Calculated properties

r2SCAN on r2SCAN+rVV10 geometries run on Ru(0001) with one hcp-bound O atom per four top-layer Ru atoms (2×2 periodicity), Ru atom (bonded to 7 C, and to 3 Ru of the surface) of intact adsorbed tricarbonyl(1,3-cyclohexadiene)ruthenium, coverage 0.99 per nm² finished: Bader charge of Ru (ground state) = 0.70 e, Bader charge of Ru (with the core hole, counting its charge) = 0.29 e, adsorbate's gain of Bader electrons with the core hole (which overstates the charge transfer) = 0.94